First-principles data

rev-vdW-DF2 run on the reaction N2O* → NO* + N* on Mo(110) precovered with 1.8 CH2CHCHCH2 per nm², 1.12 nm² cell (remark: this method missed its lab check on clean surfaces' barriers; the layer has a lower arrangement that the search missed; the layer rearranges into a higher form than its reference, and a lower one may exist; the clean surface's value is doubtful) finished: coverage-induced shift of the transition-state energy from its clean-surface value, both relative to the gas phase = -0.03 eV
RPBE//rev-vdW-DF2 run on N2O* → N2* + O* on Cp-precovered Rh(111) (1.9 Cp/nm²), surface cell area 1.57 nm² (remark: the clean surface's cell may differ in width) finished: coverage-induced shift of the transition-state energy from its clean-surface value, both relative to the gas phase = -0.18 eV
RPBE//rev-vdW-DF2 run on reaction Ru(Me-amd)2(CO)2* → Ru(Me-amd)(CO)2* + Me-amd* on Ru(10-15) precovered with 10.6 B per nm², 1.69 nm² cell, Me-amd: N,N'-dimethylacetamidinate (remark: the surface itself rearranges; the search may have missed a lower arrangement of the layer; only an estimate, as no saddle converged; it binds differently on the clean surface) finished: coverage-induced shift of the transition-state energy from its clean-surface value, both relative to the gas phase = 1.13 eV
r2SCAN+rVV10//rev-vdW-DF2 run on dissociation of adsorbed CO2 into adsorbed CO and O on O-precovered Ir(211) (9.1 O atoms per nm²), surface cell area 1.09 nm² (remark: the same calculation in rev-vdW-DF2 missed its lab check on clean surfaces' barriers; the layer has a lower arrangement that the search missed; the layer rearranges into a higher form than its reference, and a lower one may exist; the search may have missed a lower arrangement of the layer; it binds differently on the clean surface) finished: coverage-induced shift of the transition-state energy from its clean-surface value, both relative to the gas phase = 0.95 eV